First-principles data

Crystal, Space group, Functional, Volume [Å³/atom]
intermetallic AgIrCu2Al2, "Fmm2, No. 42", PET-OMat-S (machine-learned potential), 15.2
intermetallic HfIr, "P4/mmm, No. 123", GAM, 17.5
TiHf5C4N2, "C2/m, No. 12", DFT (PBEsol), 11.6
C8H4As2, P21/c, r²SCAN+D3(BJ), 14.8